DFT results

When hexagonal ordered Na0.5Li0.5BC (P-6m2) (+3% uniaxial strain along [0001], other dimensions held) is calculated with PBEsol, the electron effective mass m* is 1.00 mₑ.

When cubic Cl6Cs2HgPb (Fm-3m) (-2.4% uniaxial strain along [111]) is calculated with PBEsol (remark: doubtful), the electron effective mass m* is 0.27 mₑ.

We ran r2SCAN on rhombohedral ordered In0.4Al0.6As0.2P0.8 (R3m) and found that its electron effective mass m* is 0.35 mₑ.

When anti-K2NiF4-type Bi2Ca4O (+1.5% uniaxial strain along [100]) is calculated with PBEsol, the electron effective mass m* is 0.20 mₑ.

In experiments on O2Si (amorphous), the electron mass is 0.5 m_e (film, tunnelling effective mass, thermally grown thin oxide, Fowler-Nordheim tunnelling). We ran PBEsol on orthorhombic O2Si (P212121) (+1% biaxial strain in the (001) plane, other dimensions held) and found that its electron effective mass m* is 0.55 mₑ.

When monoclinic Cs3PS2Se (Cm) (Cm order with 33% unlike pairs) is calculated with PBEsol, the electron effective mass m* is 0.64 mₑ.

We ran r2SCAN+D3(BJ) on C2ClNO (P-1) and found that its electron effective mass m* is 3.19 mₑ.

When trigonal CaO6SeTi (P312) is calculated with HSE06, the electron effective mass m* is 0.74 mₑ.

When α-CF4 (at 2 GPa) is calculated with HSE06+D3, the electron effective mass m* is 0.64 mₑ.

When m-GaTe is calculated with r2SCAN, the electron effective mass m* is 0.24 mₑ.

We ran vdW-DF-cx on monoclinic LaRb2Te4Y (P2/m) (remark: doubtful) and found that its electron effective mass m* is 0.48 mₑ.

When hexagonal Xe (P63/mmc) (at 4 GPa) is calculated with HSE06+D3, the electron effective mass m* is 0.30 mₑ.

When tetragonal CO2 (P42/mnm) (at 0.5 GPa) is calculated with SCAN+rVV10, the electron effective mass m* is 0.73 mₑ.

When monoclinic AlCl6Y (C2) (+2% biaxial strain in the (001) plane) is calculated with rev-vdW-DF2 (remark: doubtful: two programs disagree under rev-vdW-DF2), the electron effective mass m* is 1.16 mₑ.

When C10H2Cl2O2S2 (C2/c) is calculated with r2SCAN+rVV10, the electron effective mass m* is 3.66 mₑ.

When monoclinic ordered Mg0.5Zn0.5SnP2O8 (C2/m) (+3% biaxial strain in the (001) plane) is calculated with r2SCAN, the electron effective mass m* is 0.49 mₑ.

When monoclinic ordered Rb1.5K0.5ZnPb (Pm) (-0.75% biaxial strain in the (001) plane) is calculated with GLLB-SC, the electron effective mass m* is 0.41 mₑ.

We ran PBEsol on orthorhombic AgLiSc2Te4 (Ima2) and found that its electron effective mass m* is 0.61 mₑ.

When orthorhombic HfNO2Y (I212121) (at 20 GPa) is calculated with TASK, the electron effective mass m* is 0.57 mₑ.

When monoclinic C13H11Br2N2Sb (Cm) is calculated with PBEsol (remark: doubtful), the electron effective mass m* is 3.34 mₑ.

When C4H12F4O2Te2Pb2 (P-1) (at 4.5 GPa) is calculated with r2SCAN+rVV10+SOC, the electron effective mass m* is 0.77 mₑ.

When C5H13Cl3N2Cd (P21) is calculated with LDA, the electron effective mass m* is 1.22 mₑ.

When InGa7Se7S (P3m1) (at 4.5 GPa) is calculated with LDA (remark: doubtful), the electron effective mass m* is 0.34 mₑ.

When rhombohedral CaCsIO6Sr (R3) is calculated with PBEsol, the electron effective mass m* is 0.66 mₑ.